A gold substitutional in C (carbon) in Fd-3m, No. 227 (charge 0, spin 3/2, about Td symmetry, nucleus: C with 4 C at 1.54 to 1.56 Å, 2.96 Å from the atom with the most spin, mean of 12 alike) was studied in HSE, where its isotropic HFCC for ¹³C equals 4.15 MHz, its b(¹³C) (where A∥ = a + 2b) equals -0.41 MHz, its Voronoi atomic spin population ρ equals 0.017 electrons, its l = 0 projected spin population in the atom's PAW sphere equals 0.002 electrons and its Np↑ − Np↓ in the atom's PAW sphere equals 0.010 electrons.

Within r²SCAN, vacancy-mediated migration of cobalt in TiSi2 (titanium disilicide) in Cmcm, No. 63 (on the Ti site, paired with a V_Ti, axes a < c < b) is found to have a net Bader charge of the Co atom in the transition state of -1.78 e, a magnetic moment of Co at the transition state of 0 μ_B, a saddle-point relaxation volume of 13.2 Å^3, a shortest Co–Si separation in the transition-state geometry of 2.11 Å and a shortest Co–Ti separation in the transition-state geometry of 2.38 Å.

An O atom (bonded to Ru, and to As and In of the surface) of intact adsorbed RuO4 on clean In0.5Ga0.5As(110) surface (adsorption density 0.69 nm⁻²) was studied in HSE06 ΔSCF on r²SCAN+rVV10 geometries (remark: its lab check passed, but had no case like this; the alloy is an ordered stand-in; a bond of the surface opens; less sure, as electrons probably drifted into a level that the hole pulls down), where its O 1s binding energy (referenced to the vacuum level of the adsorbate-free surface, calibrated to one measured line) equals 536.03 eV.

oxalic acid cleavage of the In-O bond in In(OH)2(H2O)-OIn(OH)2(H2O), a cluster model of In2O3, in aqueous solution (3 added explicit waters, c(etchant) = 1 mol/L, via initial addition of the new group to the metal) was studied in ωB97M-V/SMD//B3LYP-D4 (remark: this method missed its lab check; includes the metal's uptake of water; the metal may hold too few waters; forms with a further bridge, which can be much lower, were left out), where its ΔE‡_el (separated reactants → TS1, In-O bond formation) equals -166.2 kJ mol⁻¹ and its ΔEel(TS2, In–O formation) vs. separated reactants equals -189.6 kJ mol⁻¹.

ZnEt2 adsorbed on 4H-SiC(000-1), with one H on each top C atom (molecular adsorption, coverage 1.02 nm⁻²) was studied in r²SCAN+rVV10, where its E_def,surf equals 0.00 eV, its distortion energy of the adsorbate, E_dist,ads equals 0.01 eV, its interaction energy between the distorted adsorbate and distorted surface equals -0.48 eV and its dispersion component of the adsorption energy from the nonlocal correlation functional equals -0.35 eV.

a Si dangling bond (backed by two Si and one O) near the interface of Al2O3 on Si(001) (0.6 Å into the Si from interface 2, the lower (001) face of Si against Al2O3, total charge 0, reaction: Si• + HF → Si-F + H) was studied in RPBE + transition-state theory with a kT/h prefactor (remark: one path at one site in one model; the released atom ends up bonded, not free; an end point may not be fully relaxed; more than one step, with one saddle converged; not checked against measurements), where its log10 kr (s⁻¹, ZPE-corrected, T = 125 °C) equals -6.3 and its log10 kr (s⁻¹, ZPE-corrected, T = 400 °C) equals 1.8.

An O atom (bonded to 1 In and 2 Ga; 2.52 Å from the defect) at interstitial H (charge -1; as H on metal; nearest metals Zn at 1.8 Å, In at 2.0 Å, Zn at 2.6 Å, Ga at 2.8 Å and Ga at 2.9 Å) in amorphous indium gallium zinc oxide with an atomic ratio of In:Ga:Zn = 1:3:2 was studied in HSE06 on r²SCAN geometries (remark: such values missed their lab check; a learned potential made the glass; usually not the lowest form at this charge), where its ¹⁷O QCC (C_Q) equals 4.87 MHz.

Within r²SCAN on r²SCAN+rVV10 geometries, a B atom (bonded to 3 C, and to O of the surface) of intact adsorbed BMe3 on clean α-Al2O3(0001) (adsorption density 0.73 nm⁻²) is found to have a Bader effective charge of boron in the ground state of 1.99 e, a final-state partial charge on B from Bader analysis, including the charge of the core hole of 0.35 e and a gain in QTAIM electron population of the adsorbate due to the core hole (exaggerates the charge transfer) of 0.42.

Within r²SCAN, Ir on W's site in WO3 in P21/c is found to have a nearest-neighbour Ir–O distance, charge state 0 of 1.82 Å, an off-center distance of the Ir dopant, charge state 0 of 0.17 Å, a nearest-neighbour Ir–O distance, charge state -1 of 1.81 Å, an off-center distance of the Ir dopant, charge state -1 of 0.18 Å, a nearest-neighbour Ir–O distance, charge state -3 of 1.93 Å and an off-center distance of the Ir dopant, charge state -3 of 0.20 Å.

Within rev-vdW-DF2, Al(CH3CH(CH2)CH3)Cl2/Al-terminated D0₂₃-ZrAl3(110) (remark: this method missed its lab check on binding energies) is found to have a free energy of adsorption with harmonic vibrational contributions at 200 °C and 10 Pa of -0.70 eV, a free energy of adsorption with harmonic vibrational contributions at 300 °C and 10 Pa of -0.42 eV and a free energy of adsorption with harmonic vibrational contributions at 400 °C and 10 Pa of -0.14 eV.

PtAl2 (platinum dialuminide) in Fm-3m, No. 225 (fluorite structure, hydrostatically compressed to 4 GPa then sheared on (001) along [110], all other stresses relaxed, zero strain and stress at the pressurized state) was studied in r²SCAN (remark: past the first instability in r2SCAN), where its separation of the neighboring aluminum atoms pulled apart most when sheared to 31.5% strain equals 3.527 Å and its separation of the neighboring aluminum atoms pulled apart most when sheared to 35% strain equals 3.613 Å.

the aqueous-phase reaction of H3PO4 with the cyclic silicon nitride cluster SiF2NH(SiH2NH) that breaks the Si–N bond of SiF2-NH (3 additional explicit H₂O, etchant at 1 mol L⁻¹, associative reaction path) was studied in ωB97M-V/SMD//B3LYP-D4 (remark: this method missed its lab check; ωB97M-V's Si-N barriers are far below those from measured etch rates), where its gas-phase electronic energy term in the Gibbs free energy barrier ΔG‡ at 25 °C equals 51.0 kJ mol⁻¹, its continuum solvation contribution to the Gibbs energy of activation at 25 °C equals -24.8 kJ mol⁻¹, its zero-point vibrational energy (ZPVE) contribution to the Gibbs energy of activation at 25 °C equals 6.9 kJ mol⁻¹, its finite-temperature enthalpy correction to the Gibbs free energy barrier (without ZPVE) at 25 °C equals -3.9 kJ mol⁻¹ and its −TΔS contribution to ΔG‡ at 25 °C equals 8.5 kJ mol⁻¹.

an Pt monomer at a step with a close-packed edge row on Pt(100) was studied in transition-state theory on PBEsol with r²SCAN+rVV10's prefactor (remark: the same calculation in r2SCAN+rVV10 missed its lab check on barriers; the prefactor is assumed, and may be tenfold off), where its Γex per path for step descent at 25 °C equals 8.9e-06 s⁻¹, its Γex per path for step descent at 100 °C equals 0.028 s⁻¹, its Γex per path for step descent at 250 °C equals 260 s⁻¹ and its Γex per path for step descent at 400 °C equals 42000 s⁻¹.

An O atom (of a hydroxyl; neighbours In at 2.24 Å (which has 5 O), In at 2.33 Å (6 O), In at 2.34 Å (6 O); H at 0.971 Å; 0.97 Å from the defect) at interstitial H (charge -1; as a hydroxyl; nearest metals In at 2.5 Å, In at 2.6 Å, In at 2.6 Å, In at 2.7 Å and In at 3.0 Å) in amorphous In2O3 was studied in LAK on r²SCAN geometries (remark: such values missed their lab check; a learned potential made the glass; it may ionize in a larger cell; metals trap two of the electrons, and in HSE06 such forms are almost never as stable as charge +1; includes a lasting rearrangement of the glass), where its ¹⁷O QCC (C_Q) equals -5.75 MHz and its electric field gradient asymmetry parameter equals 0.25.

An O atom (bonded to 1 In, 1 Ga and 2 Zn; 3.31 Å from the defect) at an O vacancy holding two H (charge 0; as two H on metals; the missing O was bonded to 3 In and 1 Ga; nearest metals Ga at 1.9 Å, In at 2.3 Å, In at 2.4 Å, In at 2.8 Å and Zn at 3.3 Å) in low-density a-InGaZnO4 model with ρ = 5.53 g·cm⁻³ was studied in r²SCAN (remark: not checked against measurements; a learned potential made the glass; includes a lasting rearrangement of the glass; with the core hole its sign may differ), where its initial-state contribution to the O 1s binding energy shift from the average over O atoms in the defect-free film equals -0.04 eV and its O 1s binding energy shift in the initial-state approximation, relative to the same atom without the defect equals 0.09 eV.

Within rev-vdW-DF2, H2O adsorbed on Cl-precovered Rh(211) with 5.6 Cl atoms per nm² (A = 1.07 nm²) is found to have a net Bader charge of the adsorbate of 0.08 e, a ΔWF on adsorption of -0.25 eV and an ω_max of the adsorbate (harmonic) of 3556 cm^-1.

An In atom (with a share of the trapped electrons; neighbours O at 2.11, 2.22, 2.27 and 2.34 Å; nearest metal Zn at 2.57 Å; 1.97 Å from the defect) at an O vacancy with one H 2.0 Å away (charge -1; as H on metal; the missing O was bonded to 3 In and 1 Zn; the metals nearest to the vacant site are Zn at 1.5 Å, In at 2.0 Å, In at 2.3 Å, In at 2.8 Å and In at 3.0 Å) in amorphous In-Zn oxide (In:Zn = 1:1) was studied in HSE06 on r²SCAN geometries (remark: such values missed their lab check, which had only other elements; a learned potential made the glass; it may ionize in a larger cell; metals trap two of the electrons, and in HSE06 such forms are almost never as stable as charge +1), where its quadrupole coupling constant C_Q of ¹¹⁵In equals -427 MHz and its electric field gradient asymmetry parameter equals 0.62.

bromine at the coincidence-lattice interface of copper (111) with the nitrogen-terminated (111) face of TiN (substituting on the most open Cu site, one solute atom per 0.66 nm², matched at 4:3 surface cells, rotated by 30°, TiN strained by -2.4% and -2.4%) was studied in r²SCAN (remark: not checked against measurements; an idealized interface, with no sites tried inside the TiN), where its solute segregation energy, referenced to a substitutional site in bulk Cu (negative values favour segregation) equals 0.33 eV.

An O atom (bonded to 3 Ga; 2.94 Å from the defect) at an O vacancy holding two H (charge +2; as one H on metal and a hydroxyl; the missing O was bonded to 3 Ga; nearest metals Ga at 1.8 Å, Ga at 1.9 Å, Ga at 2.3 Å, Ga at 3.0 Å and Ga at 3.7 Å) in amorphous Ga2O3 was studied in r²SCAN (remark: not checked against measurements; a learned potential made the glass; without the cell's charged background, about 0.2 eV higher per unit of positive charge; with the core hole its sign may differ), where its initial-state contribution to the O 1s binding energy shift from the average over O atoms in the defect-free film equals 0.66 eV and its O 1s binding energy shift in the initial-state approximation, relative to the same atom without the defect equals 0.44 eV.

Within r²SCAN with half a core hole, an O atom (neighbours Ga at 1.80 Å (which has 4 O), Ga at 1.92 Å (5 O), In at 2.16 Å (6 O)) in amorphous In-Ga-O with In:Ga = 2:1 (non-defective cell, melt-quench realization 5, spectrum broadened by 1 eV, photon energies calibrated using the experimental ZnO peak) (remark: such values missed their lab check; a learned potential made the glass) is found to have a photon energy at which the O K-edge absorption cross section first reaches 0.25 Mb of 532.34 eV, a normalized first moment of the O K-edge XAS spectrum over 528–548 eV of 539.15 eV, an energy position of peak 1 of 3 in the O K-edge X-ray absorption near-edge structure of 534.7 eV, an O K-edge NEXAFS peak energy (2nd peak out of 3) of 540.3 eV and an energy position of peak 3 of 3 in the O K-edge absorption spectrum of 546.4 eV.

Ar at the Σ7 (321)[-111] symmetric tilt grain boundary in bcc Mo (one solute atom per 0.93 nm²) was studied in GGA-PBEsol (remark: only its sign in r2SCAN was checked against measurements), where its ΔW_sep per solute atom (Rice-Wang), solute at the most stable site of either fracture surface, negative for embrittlement equals -6.11 eV.

A neutral S atom on Si's site in H-covered Si(001)-2×1, strained by −3.0% in its plane (2.22 nm² cell) was studied in rev-vdW-DF2//r²SCAN+rVV10 (remark: r2SCAN+rVV10 missed its lab check; a carrier lies partly on the slab's underside), where its ΔE_seg, 9th-to-4th-layer under-row site, negative = favorable equals 0.07 eV and its layer-9-to-layer-6 segregation energy, negative for favourable segregation equals 0 eV.

The etch step (*Si)GeCl3 → *SiCl + GeCl2(g) (GeCl2 leaving; once the site has reacted with 2 Cl2) on (100) surface of Si0.5Ge0.5 in the 2×1 reconstruction with one Cl at each end of every dimer (at the Ge that starts bonded to Cl at 2.18, Cl at 2.18, Cl at 2.20, Cl at 2.77 and Si at 2.53 Å, whose 2.18 Å bond breaks, whose 2.53 Å bond breaks, 1.22 nm² cell) was studied in r²SCAN+rVV10 (remark: includes the strain of a crowded layer; may include the relief of strain in an etched pit; one random arrangement of the alloy; other bonds change too), where its Δμ per cell along the outward normal (final minus initial surface, any gaseous product removed) equals 0.16 e Å.

A surface Hf atom (bonded to 6 O, and to O of the adsorbate; 1.8 Å below the adsorbate-free surface's top heavy atom) beside intact adsorbed COS on surface-hydroxylated m-HfO2(-111) (2.3 OH_t and 2.3 OH_br per nm²) (adsorption density 0.76 nm⁻²) was studied in HSE06 ΔSCF on r²SCAN+rVV10 geometries (remark: its lab check passed, but had no case like this; at best metastable, as a reacted form is lower; less sure for a transition metal in a compound), where its Hf 4f7/2 binding energy shift relative to the substrate peak equals 0.31 eV.